β-Si3N4(0001) with 6.0 NH2 and 6.0 NH per nm², reaction N-Si(NCO)3* + NH3 → N-Si(NCO)2(NH2)* + HNCO (co-reactant's ligand exchange; following N-H* + Si(NCO)4 → N-Si(NCO)3* + HNCO; the grafted Si is bonded to one NH of the surface), 1.50 nm² cell; r2SCAN+rVV10; zero-point correction to the activation barrier (from the adsorbed state): -0.05 eV; zero-point correction to the transition-state energy (relative to the separated reactants): 0.04 eV; zero-point correction to the adsorption energy before reaction: 0.09 eV